DFT results

- Ru(EtCp)2 adsorbed on bare bixbyite Y2O3(111), coverage 0.52 per nm², intact: r2SCAN+rVV10 shortest C-Y bond length between adsorbate and surface 2.99 Å, largest-magnitude change in Ru-C bond length on adsorption (signed) -0.015 Å, largest C-C bond length change, adsorbed minus free molecule 0.013 Å